DFT results

Ag2HgGeSe2Te2 (Fmm2), (110) surface, 9.2 Å film by r2SCAN+rVV10 => E_vac − E_CBM 4.31 eV
monoclinic La-Pd-Ag compound La4Pd2Ag5 (100) surface (No. 10), 14.8 Å film by r2SCAN => γ_surf 0.88 J/m2
hexagonal Mo3NbS4Se4 (No. 187), substitutional I on the Se site (ISe) (next to 3 Nb), 1 in 16 by optB86b-vdW => average DOS within approximately ±0.4 eV of the Fermi level 0.198 states/eV per atom
rhombohedral calcium iodide (CaI2) (No. 166), substitutional Se on the I site (SeI), 1 in 24 by BEEF-vdW (remark: doubtful: differences from other cells or methods may come from unequal k-meshes, smearings or other settings) => largest atomic spin magnetic moment 0.447 μB
trigonal Hf3TaSe8 (hafnium tantalum selenide) (No. 164), neutral antisite Ta on the Hf sublattice (TaHf) (site 2 of 2), 36-atom cell, from the pure elements by optB88-vdW (remark: doubtful: it includes the strain energy of another functional's geometry) => defect formation energy 2.04 eV
HfTa2Rh3Zn6 (Cmm2) by HSE06 => average DOS within approximately ±0.4 eV of the Fermi level 0.334 states/eV per atom, TaRhZn2–HfRhZn2 mixing energy (P4mm endmembers as reference) 11.16 meV atom⁻¹
cation-ordered rock salt lithium orthoniobate by PBEsol => enthalpy of formation -2.48 eV/atom
SeSi2, neutral antisite Si on the Se sublattice (SiSe) in a sheet, 24-atom cell, Se-rich by PET-OMat-S (machine-learned potential) => defect formation energy 2.38 eV
trigonal NbW4AlN6 (niobium tungsten aluminum nitride) (No. 156), substitutional Mo on the W site (MoW) (site 4 of 4), 25% Mo by PBEsol+DMFT => largest local d moment surviving at long times in the paramagnet 0.174 μB, largest instantaneous d-shell moment m_inst 1.749 μB
wurtz-stannite Ag2CdS4Si, substitutional W on the Cd site (WCd), 1 in 4 by BEEF-vdW (remark: doubtful: it includes the strain energy of another functional's geometry) => substitution energy E_sub 4.10 eV
tetragonal Ti-V compound TiV3 (100) surface (No. 129), 4.5 Å film by LDA (remark: doubtful: it includes the strain energy of another functional's geometry) => γ_surf 2.53 J/m2
hexagonal La-Cu-Ga compound LaCu2Ga3 (No. 191), neutral missing Cu atom (VCu), 36-atom cell by PBEsol => average DOS within approximately ±0.4 eV of the Fermi level 0.344 states/eV per atom